With r²SCAN, we obtain for RuAg3 [Cmmm] a density of states N(E) averaged over approximately E_F ± 0.2 eV of 0.539 states/eV per atom, an average Fermi velocity of 6.445 10⁵ m/s, a spin polarization P close to the Fermi level of -36.78 % and a highest spin magnetic moment among all atomic sites of 1.438 μ_B. With MS2, we obtain for Ti2TaVSi4 [Pmmm] (uniaxial ε_[010] = +1.5%, ε_⊥ = 0) a density of states N(E) averaged over approximately E_F ± 0.2 eV of 0.492 states/eV per atom. With r2SCAN+SOC, we obtain for Th2Cu [I4/mcm] a density of states N(E) averaged over approximately E_F ± 0.2 eV of 1.075 states/eV per atom. With AM05, we obtain for AuCuO2 [R-3m] a density of states N(E) averaged over approximately E_F ± 0.2 eV of 0.480 states/eV per atom and an average Fermi velocity of 3.323 10⁵ m/s.